{"compound": "ThTc2Si2", "space_group": "I4/mmm", "method": "r2SCAN meta-GGA", "net spin moment [μB per atom]": 0.00}
{"compound": "AcGaO3", "space_group": "Pm-3m", "method": "r2SCAN meta-GGA", "net spin moment [μB per atom]": 0.00}
{"compound": "Na2Ni3(PO4)2(OH)2", "space_group": "C2/m, monoclinic", "method": "r²SCAN+U", "net spin moment [μB per atom]": 0.00}
{"compound": "ordered Hf0.5Ti0.5O2", "space_group": "Cmmm, orthorhombic", "method": "r2SCAN meta-GGA", "net spin moment [μB per atom]": 0.00}
{"compound": "Li2AgF3", "space_group": "P-3m1, trigonal", "method": "r²SCAN+rVV10", "net spin moment [μB per atom]": 0.00}
{"compound": "ClF5", "space_group": "Cmc21, orthorhombic", "method": "r²SCAN+rVV10", "net spin moment [μB per atom]": 0.00}
{"compound": "Ba2MgSi2O7", "space_group": "P-421m, tetragonal", "method": "r2SCAN meta-GGA", "net spin moment [μB per atom]": 0.00}
{"compound": "KV3O7", "space_group": "Pmmn", "method": "r²SCAN+U", "net spin moment [μB per atom]": 0.00}
{"compound": "V3Mo2B6", "space_group": "Cmmm", "method": "r2SCAN meta-GGA", "net spin moment [μB per atom]": 0.00}
{"compound": "Hf5Co", "space_group": "Cmcm, orthorhombic", "method": "r2SCAN meta-GGA", "net spin moment [μB per atom]": 0.00}
{"compound": "LuMn2Ga2C", "space_group": "P4/mmm, tetragonal", "method": "r2SCAN meta-GGA", "net spin moment [μB per atom]": 0.00}
{"compound": "zinc blende BP", "method": "HSE06 hybrid DFT", "net spin moment [μB per atom]": 0.00}
{"compound": "MgTiRh", "space_group": "P4/nmm", "method": "r2SCAN meta-GGA", "net spin moment [μB per atom]": 0.00}
{"compound": "MnFeAl", "space_group": "P63/mmc, hexagonal", "method": "r2SCAN meta-GGA", "net spin moment [μB per atom]": 1.98}
{"compound": "Fe2Ir3", "space_group": "R-3m, rhombohedral", "method": "r2SCAN meta-GGA", "net spin moment [μB per atom]": 0.00}
{"compound": "Sc4SnS2", "space_group": "Cmcm", "method": "r2SCAN meta-GGA", "net spin moment [μB per atom]": 0.00}
{"compound": "Ca8Y", "space_group": "I4/mmm", "method": "r2SCAN meta-GGA", "net spin moment [μB per atom]": 0.00}
{"compound": "Cs2TlF6", "space_group": "Fm-3m", "method": "r2SCAN meta-GGA", "remark": "the magnetic order is undecided", "net spin moment [μB per atom]": 0.11}
{"compound": "NaSrP3O9·3H2O", "space_group": "P-1", "method": "r²SCAN0", "net spin moment [μB per atom]": 0.00}
{"compound": "BaCoSiO4", "space_group": "P63, hexagonal", "method": "r²SCAN+U+rVV10", "remark": "the magnetic order is undecided", "net spin moment [μB per atom]": 0.00}
{"compound": "monoclinic MoO2", "space_group": "P21/c, monoclinic", "method": "r²SCAN0", "net spin moment [μB per atom]": 0.00}
{"compound": "Sc4SbTe4", "space_group": "C2/m, monoclinic", "method": "r2SCAN meta-GGA", "net spin moment [μB per atom]": 0.00}
{"compound": "Tc2Fe4Ga2C", "space_group": "P4/mmm, tetragonal", "method": "r2SCAN meta-GGA", "net spin moment [μB per atom]": 1.36}
{"compound": "CoNbO4", "space_group": "C2/m, monoclinic", "method": "BEEF-vdW", "net spin moment [μB per atom]": 0.00}